Simulation summary

Q: What does r2SCAN on r2SCAN+rVV10 geometries give for a surface Zn atom (bonded to 4 O, and to F of the adsorbate; 1.3 Å below the adsorbate-free surface's top heavy atom) beside reacted F2 (split into F (on Ga and Zn) and F (on Ga)) on amorphous InGaZnO4 with 6.9 OH per nm² (coverage 0.86 per nm²) (remark: one small patch, and a learned potential made the glass; the surface is metastable, as it has a lower form; other products may be lower)?
A: The Bader charge of Zn (ground state) is 1.38 e and the Bader charge of Zn (with the core hole, counting its charge) is 1.98 e.

Q: What does r2SCAN give for Zn on C's site in TaC in Fm-3m?
A: The Bader charge of Zn is -0.94 e, the magnetic moment of Zn is 0.0 μB, the relaxation volume is 10.1 Å³ and the shortest Zn-Ta distance is 2.42 Å.

Task: estimate the r2SCAN result for an extra Zn atom in amorphous SiO2 (charge 0, mean over cells) (remark: a learned potential made the glass).
Answer: Bader charge of Zn (at the start of migration) 0.08 e, net spin moment (at the start of migration) 0 μB, distance from Zn to its nearest atom (at the start of migration) 3.38 Å and strain energy of the glass (at the start of migration) 0.01 eV

Task: estimate the r2SCAN result for Zn on Cu's site at the coherent twin boundary on (111) in Cu in Fm-3m.
Answer: Bader charge of Zn (on the site nearest the fault plane) 0.24 e, distance from Zn to its nearest atom (on the site nearest the fault plane) 2.541 Å, Bader charge of Zn (far from the fault) 0.24 e, distance from Zn to its nearest atom (far from the fault) 2.541 Å and relaxation volume (far from the fault) 1.9 Å³

Q: What does r2SCAN+rVV10 give for one Zn atom on a free-standing GaSe monolayer missing one Se atom from its upper face (where it lands from below)?
A: The Bader charge of Zn is 0.03 e, the Hirshfeld moment of Zn is 0.00 μB, the net spin moment is 0 μB and the shortest Zn-Se distance is 3.68 Å.

Task: estimate the r2SCAN result for substitutional Zn on the Pt site at the maximum of the generalized stacking fault energy (GSFE) curve for 1/6[112̄] slip on the (111) plane in Pt in Fm3̄m.
Answer: Bader charge of Zn (on the site nearest the fault plane) 0.80 e, distance from Zn to its nearest atom (on the site nearest the fault plane) 2.731 Å, Bader charge of Zn (far from the fault) 0.81 e, distance from Zn to its nearest atom (far from the fault) 2.746 Å and relaxation volume (far from the fault) -2.0 Å³

Q: What does r2SCAN on r2SCAN+rVV10 geometries give for a surface Zn atom (bonded to 4 O; 1.2 Å below the adsorbate-free surface's top heavy atom; one of 3 alike) beside the adsorbed product of the step O-H* + InMe3 → O-InMe2* + CH4 on hydroxyl-covered wurtzite-type ZnO(0001) bearing 5.6 bridge-bonded OH groups per square nanometer (coverage 0.92 per nm²) (remark: the slab has an unscreened polarization field; the product may have lower forms)?
A: The Bader charge of Zn (ground state) is 1.29 e, the Bader charge of Zn (with the core hole, counting its charge) is 1.85 e and the range of the initial-state Zn 2p3/2 shifts over the like atoms (highest less lowest) is 0.29 eV.

Q: What does r2SCAN give for Zn migration by the vacancy mechanism in NiAl in Pm-3m (on Al's site, paired with a vacancy of Al)?
A: The Bader charge of Zn (in the lowest state) is 0.08 e, the magnetic moment of Zn (in the lowest state) is 0.0 μB, the relaxation volume (in the lowest state) is -7.0 Å³, the shortest Zn-Ni distance (in the lowest state) is 2.50 Å and the shortest Zn-Al distance (in the lowest state) is 2.75 Å.

Task: estimate the r2SCAN result for an extra Zn atom in amorphous Si3N4 (charge 0, mean over cells) (remark: a learned potential made the glass).
Answer: Bader charge of Zn (at the transition state of migration) 1.07 e, net spin moment (at the transition state of migration) 0 μB, distance from Zn to its nearest atom (at the transition state of migration) 1.86 Å and strain energy of the glass (at the transition state of migration) 5.49 eV

Task: estimate the r2SCAN+rVV10 result for 1T-HfS₂ monolayer, free-standing, with one top-side S point vacancy and one Zn atom (where it lands from below).
Answer: Bader charge of Zn 0.04 e, Hirshfeld moment of Zn 0.00 μB, net spin moment 0 μB and shortest Zn-S distance 3.56 Å

Task: estimate the r2SCAN result for Znᵢ migration in NiSi in Pnma (axes b < a < c).
Answer: Bader charge of Zn (at the transition state) 0.13 e, magnetic moment of Zn (at the transition state) 0.0 μB, relaxation volume (at the transition state) 18.9 Å³, shortest Zn-Ni distance (at the transition state) 2.23 Å and shortest Zn-Si distance (at the transition state) 2.27 Å

Q: What does r2SCAN give for Zn interstitial in a-TaN (relaxed from the largest voids, mean over sites) (remark: a learned potential made the glass)?
A: The Bader charge of Zn (at the easiest hop's saddle) is 0.51 e, the Bader volume of Zn (at the easiest hop's saddle) is 12.0 Å³, the magnetic moment of Zn (at the easiest hop's saddle) is 0.0 μB and the distance from Zn to its nearest atom (at the easiest hop's saddle) is 1.96 Å.

Task: estimate the r2SCAN result for the vacancy–Zn complex (V_O–Zn_In) in cubic In₂O₃ (charge +1, on the In site with 6 O at 2.13 to 2.23 Å, atom: Zn with 5 O at 2.01 to 2.17 Å, part of the defect).
Answer: Bader charge of Zn (ground state) 1.31 e

Q: What does r2SCAN on r2SCAN+rVV10 geometries give for a Zn atom (in C2H5Zn; bonded to C, and to 2 O of the surface) of the adsorbed product of the step O-H* + ZnEt2 → O-ZnEt* + C2H6 on hydroxylated (1̄11) face of monoclinic-phase HfO₂ bearing 2.3 terminal and 2.3 bridging OH groups per square nanometer (coverage 0.76 per nm²) (remark: the product may have lower forms)?
A: The Bader charge of Zn (ground state) is 1.01 e, the Bader charge of Zn (with the core hole, counting its charge) is 1.58 e and the adsorbate's gain of Bader electrons with the core hole (which overstates the charge transfer) is 0.23.

Task: estimate the rev-vdW-DF2 result for one Zn atom on free-standing monolayer 1H-TaS2 with one S vacancy in the upper face (where it lands from below).
Answer: Bader charge of Zn 0.28 e, Hirshfeld moment of Zn 0.00 μB, net spin moment 0 μB and shortest Zn-S distance 2.83 Å

Task: estimate the r2SCAN (VASP) result for Zn_Ga at the (110) APB in GaAs in F4̄3m (after sliding sideways from the ideal structure, charge -1).
Answer: Bader charge of Zn (on the site nearest the fault plane) 0.4 e, shortest Zn-Ga distance (on the site nearest the fault plane) 2.362 Å, displacement of Zn off its site (on the site nearest the fault plane) 0.06 Å, Bader charge of Zn (far from the fault) 0.5 e, shortest Zn-As distance (far from the fault) 2.432 Å and displacement of Zn off its site (far from the fault) 0.01 Å

Q: What does r2SCAN give for Zn interstitial in a-Ta₃₆Si₁₄N₅₀ (relaxed from the largest voids, mean over sites) (remark: a learned potential made the glass)?
A: The Bader charge of Zn (at rest) is 0.80 e, the Bader volume of Zn (at rest) is 11.7 Å³, the magnetic moment of Zn (at rest) is 0.0 μB and the distance from Zn to its nearest atom (at rest) is 2.01 Å.

Q: What does r2SCAN give for Zn on Au's site at the top of the slip by 1/6[11-2] on (111) in Au in Fm-3m?
A: The Bader charge of Zn (on the site nearest the fault plane) is 0.72 e, the distance from Zn to its nearest atom (on the site nearest the fault plane) is 2.785 Å, the Bader charge of Zn (far from the fault) is 0.72 e, the distance from Zn to its nearest atom (far from the fault) is 2.873 Å and the relaxation volume (far from the fault) is -3.1 Å³.

Task: estimate the r2SCAN result for a Zn interstitial defect (Znᵢ) in MoSi₂ in I4/mmm.
Answer: Bader charge of Zn -1.28 e, magnetic moment of Zn 0.0 μB, relaxation volume 18.9 Å³, shortest Zn-Si distance 2.15 Å and shortest Zn-Mo distance 2.57 Å

Task: estimate the r2SCAN result for ZnS in F4̄3m.
Answer: Bader charge of Zn (on the site beside 4 S) 0.94 e and Bader charge of S (on the site beside 4 Zn) -0.94 e

Task: estimate the r2SCAN result for the vacancy–Zn complex (V_N–Zn_Ga) in wurtzite GaN in P6₃mc (charge +2, atom: Zn with 3 N at 1.93 to 1.94 Å, part of the defect).
Answer: Bader charge of Zn (ground state) 1.01 e

Task: estimate the r2SCAN+rVV10 result for one Zn atom on free-standing graphene with a six-atom hole (one ring) whose 6 rim atoms each carry one F (where it lands).
Answer: Bader charge of Zn 0.03 e, Hirshfeld moment of Zn 0.00 μB, net spin moment 0 μB and shortest Zn-F distance 3.35 Å

Q: What does r2SCAN give for an extra Zn atom in amorphous WN (relaxed from the largest voids, mean over sites) (remark: a learned potential made the glass)?
A: The Bader charge of Zn (at rest) is 0.70 e, the Bader volume of Zn (at rest) is 11.0 Å³, the magnetic moment of Zn (at rest) is 0.0 μB and the distance from Zn to its nearest atom (at rest) is 2.04 Å.

Q: What does r2SCAN give for interstitial Zn in a-SiCN:H with 39 at.% H (charge 0, mean over cells' lowest sites) (remark: the glass is a bond-switching model)?
A: The Bader charge of Zn is 0.81 e and the net spin moment is 0 μB.

Q: What does r2SCAN give for Sb on Sn's site next to Zn on Sn's site in rutile SnO2 in P42/mnm (charge -1, atom: Zn with 6 O at 2.07 to 2.18 Å, part of the defect)?
A: The Bader charge of Zn (ground state) is 1.43 e.

Q: What does rev-vdW-DF2 give for isolated Zn atom on defective free-standing ML 1H-NbS₂ (one V_S, upper S sublayer) (where it lands from below)?
A: The Bader charge of Zn is 0.60 e, the Hirshfeld moment of Zn is 0.00 μB, the net spin moment is 0 μB and the shortest Zn-S distance is 2.46 Å.

Task: estimate the r2SCAN+rVV10 result for lone Zn atom on a substrate-free pristine 1T-HfSe₂ single layer (where it lands).
Answer: Bader charge of Zn 0.10 e, Hirshfeld moment of Zn 0.00 μB, net spin moment 0 μB and shortest Zn-Se distance 3.27 Å

Task: estimate the r2SCAN+rVV10 result for lone Zn atom on a substrate-free pristine 1T-ZrS₂ single layer (where it lands).
Answer: Bader charge of Zn 0.95 e and shortest Zn-S distance 2.23 Å

Q: What does r2SCAN+rVV10 give for one Zn atom on free-standing pristine monolayer 1H-MoTe2 (where it lands)?
A: The Bader charge of Zn is 0.04 e, the Hirshfeld moment of Zn is 0.00 μB, the net spin moment is 0 μB and the shortest Zn-Te distance is 3.44 Å.